PBE0-D3(BJ) predicts that the gas-phase reaction ZnMe(NiPr2) → ZnHMe + iPrN=CMe2 (remark: not checked against measurements) has a reaction enthalpy at 298 K of 97.3 kJ/mol and a reaction entropy at 298 K and 1 bar of 161 J/(mol K).
PBEsol on HSE06 geometries predicts that the Cu_Hf defect in monoclinic hafnium(IV) oxide (charge -1, spin 1, about C1 symmetry, nucleus: Hf with 7 O at 2.04 to 2.24 Å, 3.08 Å from the atom with the most spin) (remark: hardly checked against measurements for such a metal; the ground state is unsure; the isotropic part lacks core polarization) has an isotropic ¹⁷⁷Hf hyperfine coupling a of -4.33 MHz and an axial ¹⁷⁷Hf hyperfine coupling b (A∥ = a + 2b) of 0.28 MHz.
optB88-vdW//r2SCAN+rVV10 predicts that the reaction Hf(NEtMe)4 → Hf(NEtMe)3* + NEtMe* (Hf(NEtMe)4 = tetrakis(ethylmethylamido)hafnium) at a full inhibitor layer of bis(dimethylamino)dimethylsilane (bound by SiMe2(NMe2)2 → SiC4H12N* + C2H6N*; 1.3 per nm²) on bare W(110) slab (1.48 nm² cell) (remark: not checked against measurements; the inhibitors move aside, over an unknown barrier) has a reaction energy (from the separated reactants to the adsorbed products) of 1.39 eV.
harmonic transition-state theory on rev-vdW-DF2 gives *CH₃CH₂CH₂C → *CH₃CH₂CHC + *H on C54-TiSi₂(111) (Si-terminated) (remark: this method missed its lab check on barriers) a log10 of the forward rate constant in s⁻¹ (200 °C) of 6.5, a log10 of the forward rate constant in s⁻¹ (300 °C) of 7.6, a log10 of the forward rate constant in s⁻¹ (400 °C) of 8.4 and a log10 of the backward rate constant in s⁻¹ (300 °C, per site at unit coverages) of 8.0.
ωB97X-D3(BJ) predicts that gaseous AlH3(NH3)⁺ (doublet, cation of: amminetrihydridoaluminium) has a Hirshfeld charge on the Al atom of 0.62 e, a least positive Hirshfeld charge on one lone H on the central Al of -0.10 e, a most positive Hirshfeld charge on one lone H on the central Al of 0.01 e, a Hirshfeld charge on the ammine ligand of 0.46 e, a Hirshfeld spin population on the Al atom of 0.34 and a lowest Hirshfeld spin population on one lone H on the central Al of 0.00.
transition-state theory on r2SCAN+rVV10 predicts that the reaction TiCl4 → TiCl3* + Cl* on disordered RuO2 layer on Ru(0001), with 3.8 OH per nm² (a model of ruthenium's native oxide) (1.57 nm² cell, gas at 10 Pa) (remark: this method missed its lab check on sticking probabilities; a lower path may exist; a structure isn't fully relaxed; its electronic state is in doubt; one patch of a glass that a learned potential made; the product can fall back, so it assumes a further step that takes 1 s; the reference surface relaxed to a lower form) has a log10 of the net rate per site in s⁻¹, ignoring competing reactions (150 °C) of -8.0, a log10 of the net rate per site in s⁻¹, ignoring competing reactions (250 °C) of -6.4, a log10 of the net rate per site in s⁻¹, ignoring competing reactions (350 °C) of -5.3 and a log10 of the net rate per site in s⁻¹, ignoring competing reactions (450 °C) of -4.6.
RPBE//rev-vdW-DF2 predicts that CH adsorbed on Rh(111) precovered with 3.0 CHC per nm² (1.01 nm² cell) (remark: the same calculation in rev-vdW-DF2 missed its lab check on clean surfaces) has a formation energy (against CH4(g) and H2(g)) of 1.03 eV and a change in adsorption energy from the clean surface (positive if weaker) of 0.02 eV.
PBEsol ΔSCF on r2SCAN geometries gives the Ga_In defect in InGaZnO₄ (indium gallium zinc oxide) (P2/m) (Ga and Zn ordered in rows, charge 0, on the In site with 6 O at 2.17 to 2.23 Å, atom: Ga with 6 O at 2.01 to 2.12 Å, part of the defect) (remark: such values missed their lab check, which had only other elements) a core-level Ga 2p binding-energy shift (relative to the perfect crystal) of -0.03 eV.
a collision-limit estimate on ωB97M(2)//PBE0-D3(BJ) with Lindemann falloff gives the gas-phase reaction Hf(CH3O)(MeCp)2(CH3) → Hf(CH3O)(MeCp)2 + CH3 (remark: not checked against measurements) a log10 of an upper bound on the rate constant in s⁻¹ (300 °C, in 100 Pa of N2) of -6.8.
ωB97M-V/SMD//B3LYP-D4 gives Si-C cleavage by HF₂⁻(aq) in Si(CH₂SiH₃)F₂-CH₂SiH₃ (cluster model for SiC or SiCO) (3 further explicit waters, etchant at 1 mol/L, associative path) (remark: this method missed its lab check) a Gibbs energy of the reactant complex relative to the separated reactants (25 °C) of 29.4 kJ/mol, a Gibbs energy of the first transition state relative to the separated reactants (Si-F forms, 25 °C) of 39.7 kJ/mol, a Gibbs energy of the intermediate relative to the separated reactants (adduct, 25 °C) of 24.5 kJ/mol, a Gibbs energy of the second transition state relative to the separated reactants (Si-C breaks and H transfer, 25 °C) of 137.4 kJ/mol and a Gibbs energy of the product complex relative to the separated reactants (25 °C) of -92.2 kJ/mol.
HSE06 on r2SCAN geometries gives an O atom (bonded to 1 In, 1 Ga and 2 Zn; 3.87 Å from the defect) at interstitial H (charge -1; as H on metal; nearest metals Zn at 1.7 Å, In at 1.9 Å, Zn at 2.7 Å, Ga at 2.9 Å and Zn at 3.4 Å) in amorphous InGaZnO_x (In/Ga/Zn molar ratio 1/1/2) (remark: such values missed their lab check; a learned potential made the glass; usually not the lowest form at this charge; includes a lasting rearrangement of the glass) a quadrupole coupling C_Q of ¹⁷O of -2.82 MHz.
rev-vdW-DF2//r2SCAN+rVV10 gives GeH₄ adsorbed on hydroxylated α-quartz SiO₂(0001) with 9.7 geminal OH groups per nm² (coverage 0.70 per nm², intact) (remark: the same calculation in r2SCAN+rVV10 missed its lab check) an adsorption energy (negative if bound) of -0.16 eV.
r2SCAN-D4//ωB97X-D3(BJ) gives the gas-phase dissociative electron attachment e⁻ + VCl3(OEt) → VCl2(OEt) + Cl⁻ (remark: not checked against measurements) a thermochemical threshold energy at 0 K of 0.00 eV.
HSE06 on r2SCAN geometries predicts that 1/2[1-10](111) slip in GaP (gallium monophosphide) (F-43m) (in the glide set) (remark: not checked against measurements) has a unstable stacking fault energy (relaxed only along the normal) of 4288 mJ/m².
HISS gives H-decorated O vacancy near the interface of amorphous Al₂O₃ on amorphous InGaZnO₄ (2.0 Å into the amorphous Al2O3 from interface 2) (remark: one site in one model; a lower structure may be missing; the passivant doesn't stay bonded at the defect; includes a wider rearrangement of the stack; not checked against measurements) a binding energy (positive if bound) relative to a free H atom (charge +2 before and after) of 1.10 eV.
r2SCAN+rVV10 predicts that a surface Co atom (bonded to 6 Si, and to Cl and Ta of the adsorbate; 0.5 Å below the adsorbate-free surface's top heavy atom) beside reacted TaCl5 (split into Cl3Ta (on Co and Si), Cl (on Si) and Cl (on Co and Si)) on pristine CoSi₂(111) terminated by a complete Si–Co–Si triple layer (coverage 0.91 per nm²) (remark: other products may be lower) has a shortest bond length Co-Si of 2.31 Å, a longest bond length Co-Si of 2.39 Å, a bond length Co-Cl (to the adsorbate) of 2.32 Å and a bond length Co-Ta (to the adsorbate) of 2.80 Å.